{"compound": "reduced-density amorphous InGaZnO4 (ρ = 5.53 g cm⁻³)", "system": "In atom (bonded to 5 O; 3.61 Å from the defect) at an O vacancy (charge +2; the missing O was bonded to 1 In and 2 Ga; nearest metals In at 2.1 Å, Ga at 2.6 Å, Ga at 2.6 Å, In at 3.3 Å and Zn at 3.4 Å)", "method": "HSE06 on r²SCAN geometries", "remark": "such values missed their lab check, which had only other elements; a learned potential made the glass; the sign means little, as η is near 1", "quadrupole coupling C_Q of ¹¹⁵In [MHz]": 178}